When Ag2CdSiSe4 in I-42m is calculated with r²SCAN+rVV10, the electron density of states mass is 0.12 m_e, the effective density of conduction states at 300 K is 1.1e+18 per cm³, the distance to the next conduction band is 1.71 eV, the hole mass is 0.93 m_e, the hole density of states mass is 2.5 m_e and the effective density of valence states at 300 K is 1e+20 per cm³.
We ran r²SCAN on La2PdPtAl2 in Pmc21 and found that its field gradient Vzz (Pd) is 16.3 ×10²¹ V/m², its field gradient's asymmetry (Pd) is 0.03, its quadrupole coupling size (Pd) is 260 MHz and its highest NQR line (Pd) is 78.0 MHz.
When Ag3Bi3InSe8 in R-3m is calculated with r²SCAN+rVV10, the interband ε2 (0.5 eV) is 10, the interband ε2 (0.75 eV) is 4.9, the interband ε2 (1 eV) is 2.9, the interband ε2 (1.25 eV) is 2.3, the interband ε2 (1.5 eV) is 2.6 and the interband ε2 (2 eV) is 15.
When Li7N2At in R3m is calculated with r²SCAN, the mean Bader basin volume (Li) is 3.6 Å³, the mean Bader basin volume (N) is 29.1 Å³ and the mean Bader basin volume (At) is 56.9 Å³.
We ran HSE06 on Na4Ga3Si3O12Cl in P-43n and found that its theoretical band gap is 6.02 eV.
We ran r²SCAN+rVV10 on RhAuBi6 in R-3 and found that its states at Fermi level with spin-orbit coupling is 0.46 per eV per atom.
We ran r²SCAN on CrMnRh4Al2 in P4/mmm and found that its elastic constant (C11) is 351 GPa, its elastic constant (C12) is 97.2 GPa, its elastic constant (C13) is 157 GPa, its elastic constant (C33) is 297 GPa, its elastic constant (C44) is 127 GPa and its elastic constant (C66) is 75.8 GPa.
When orthorhombic antiperovskite Ba3GeO is calculated with r²SCAN+rVV10, the volume is 30.5 Å³ per atom.